formula, space group, system, method, lattice constant a [Å], lattice constant c [Å], density [g/cm³], mean distance to the nearest neighbour [Å], shortest distance from Zr to its first shell of neighbours [Å], longest distance from Zr to its first shell of neighbours [Å]
ordered Zr0.5Ti0.5Br1.5Cl1.5, "P31m, #157", +1% biaxial strain in the (0001) plane, PBE+D3(BJ), 6.577, 5.958, 3.609, 2.511, 2.513, 3.020